DFT results

With HSE06, we obtain for Pt2Cu3 (R-3m) (-2.4% biaxial strain in the (0001) plane) a volume of 13 Å³ per atom.
Calculations on Ba₃Hf₂O₇ (I4/mmm) ((100) in-plane biaxial strain of -0.75%) with r2SCAN yield a volume of 16 Å³ per atom.